According to r2SCAN+D3(BJ), $\mathrm{P_{S}}$ (site 7 of 10) in Ta$_3$NbMoS$_{10}$ (No. 8) (site fraction 1/30) has a ΔE$_{sub}$ of 2.2 eV.

According to rev-vdW-DF2, substitutional vanadium on the Si site in alpha-FeSi$_2$ (site fraction 1/16) (remark: doubtful: it includes the strain energy of another functional's geometry) has a ΔE$_{sub}$ of 0.8 eV.

According to r2SCAN+rVV10, $\mathrm{Mo_{Ga}}$ in GaN (site fraction 1/18) has a ΔE$_{sub}$ of 3.9 eV.

At the DFT-r2SCAN level, $\mathrm{Ga_{Ge}}$ (site 2 of 9) in Sn$_2$Ge$_9$Si$_5$ (No. 8) (site fraction 1/27) shows a ΔE$_{sub}$ of 0.0 eV.

According to DFT (LDA), $\mathrm{Si_{Al}}$ (site 2 of 3) in Ga$_2$Al$_3$N$_2$P$_3$ (No. 1) (site fraction 1/9) (remark: doubtful: it includes the strain energy of another functional's geometry) has a ΔE$_{sub}$ of 1.0 eV.

At the DFT-PBEsol level, Al substituting for Cu in Cu2HgSnS4 (I-42m) (1 in 8) shows a ΔE$_{sub}$ of -0.2 eV.

At the DFT-r2SCAN level, $\mathrm{Bi_{Sb}}$ in BaSrAgSb (No. 216) (site fraction 1/8) shows a ΔE$_{sub}$ of 0.3 eV.

According to r2SCAN+SOC, an As substitutional on S in a sheet of ordered ReS0.5Se0.5Te (1 in every 6 substituted) (remark: doubtful: it includes the strain energy of another functional's geometry) has a ΔE$_{sub}$ of 1.4 eV.

According to DFT-r2SCAN, $\mathrm{W_{V}}$ in BaVS$_2$O$_8$ (No. 148) (site fraction 1/4) has a ΔE$_{sub}$ of 6.6 eV.

According to SevenNet-l3i5 (machine-learned potential), $\mathrm{Bi_{Se}}$ (next to 3 In and 1 Mg) in MgMnIn$_4$Se$_8$ (No. 160) (site fraction 1/16) (remark: not the ground state) has a ΔE$_{sub}$ of 1.8 eV.

At the DFT-r2SCAN level, $\mathrm{Pd_{Zr}}$ in cubic BaZrO$_3$ (No. 221) (site fraction 1/8) shows a ΔE$_{sub}$ of 9.9 eV.

At the DFT-PBEsol level, $\mathrm{Zr_{Ti}}$ (6-fold site) in bronze-phase TiO$_2$ (site fraction 1/12) shows a ΔE$_{sub}$ of -0.7 eV.

At the PET-OMat-S (machine-learned potential) level, $\mathrm{Lu_{Nb}}$ in trigonal LiNbO$_3$ (site fraction 1/8) shows a ΔE$_{sub}$ of 2.3 eV.

At the DFT-PBEsol level, $\mathrm{Ta_{Sr}}$ in SrRh$_2$B$_2$ (No. 70) (site fraction 1/8) shows a ΔE$_{sub}$ of 3.9 eV.

According to DFT-r2SCAN, $\mathrm{Pb_{In}}$ in Ag$_3$In (No. 12) (site fraction 1/8) has a ΔE$_{sub}$ of 0.7 eV.

According to DFT-r2SCAN, Ni substituting for Pd in Sc4Pd2AuIn (R-3m) (1 in 8) has a ΔE$_{sub}$ of 1.1 eV.

At the PET-OMat-S (machine-learned potential) level, $\mathrm{Ga_{Pt}}$ in Pt$_2$Cu$_3$ (No. 84) (site fraction 1/12) shows a ΔE$_{sub}$ of -0.8 eV.

According to PET-MAD-S 1.6 (machine-learned potential), Hf substituting for Zr (8-fold site) in Zr5Pt3 (P63/mcm) (1 in 20) has a ΔE$_{sub}$ of 0.0 eV.

According to DFT-r2SCAN, $\mathrm{Ag_{W}}$ in trirutile WV$_2$O$_6$ (site fraction 1/4) (remark: doubtful: it includes the strain energy of another functional's geometry) has a ΔE$_{sub}$ of 4.6 eV.

According to TM, $\mathrm{Mo_{Pd}}$ (10-fold site) in Pd$_3$S (No. 63) (site fraction 1/24) (remark: doubtful: it includes the strain energy of another functional's geometry) has a ΔE$_{sub}$ of 0.4 eV.

According to BEEF-vdW, $\mathrm{In_{Mg}}$ (9-fold site) in Ba$_3$CaMg$_4$ (No. 123) (site fraction 1/16) (remark: doubtful: it includes the strain energy of another functional's geometry) has a ΔE$_{sub}$ of -0.8 eV.

At the r2SCAN+rVV10 level, $\mathrm{Ta_{La}}$ (site 1 of 2) in cubic La$_2$O$_3$ (site fraction 1/16) shows a ΔE$_{sub}$ of 4.0 eV.

At the SevenNet-l3i5 (machine-learned potential) level, $\mathrm{Ge_{Te}}$ in chalcopyrite AgAlTe$_2$ (site fraction 1/16) shows a ΔE$_{sub}$ of 1.5 eV.

At the DFT-HSE06 level, $\mathrm{In_{Sn}}$ in ScPt$_9$Sn$_2$ (No. 123) (site fraction 1/4) (remark: doubtful: it includes the strain energy of another functional's geometry) shows a ΔE$_{sub}$ of 0.0 eV.